Simulation summary

1. VTi₂HfSe₈ (space group Pmmm): PBE density 5.614 g/cm³, mean distance to the nearest neighbour 2.524 Å, lattice constant a 3.621 Å, lattice constant b 8.826 Å, lattice constant c 8.855 Å, mean distance from the Se site to its 3 nearest neighbours 2.570 Å
2. Bi₂Th (space group P4/nmm): PBEsol (remark: without LO-TO splitting) highest zone-center phonon frequency 118 cm⁻¹
3. CoPd (space group C2/m), +1% biaxial strain in the (100) plane: PBE longest distance from Co to its first shell of neighbours 2.932 Å, strain normal to the (100) plane -0.746 %
4. Na₃AgO₂ (space group R-3m): PBEsol density 2.954 g/cm³, mean distance to the nearest neighbour 2.084 Å, lattice constant a 7.196 Å, lattice constant c 7.853 Å, mean distance from the Na site to its 2 nearest neighbours 2.167 Å